First-principles data

1. BaSr3Cu4O8 [Cm]: DFT-r2SCAN (remark: doubtful: it includes the strain energy of another functional's geometry) mixing energy relative to SrCuO₂ and BaCuO₂ in the Cmcm structure 12.74 meV per atom
2. BaSrCu₂O₄ [P1̄, No. 2]: DFT-r2SCAN (remark: doubtful: it includes the strain energy of another functional's geometry) mixing energy relative to SrCuO₂ and BaCuO₂ in the Cmcm structure 14.49 meV per atom